- Mo1 O6 W1 (Pmm2, orthorhombic), (001) biaxial strain, ε = -1.5%: PBEsol average of the two in-plane principal stresses (tension taken as positive) -6.691 GPa
- Ge1 N4 Si2 (P2$_1$/m, monoclinic), (001) biaxial strain, ε = -3%: PBEsol average of the two in-plane principal stresses (tension taken as positive) -13.33 GPa